Simulation summary

Calculations on the As_{Se} defect in HgCd2Se3 (space group Cc, #9) with the study of a defect (r2SCAN+rVV10, along one configuration coordinate) yield a room-temperature width of the acceptor's emission band of 0.19 eV.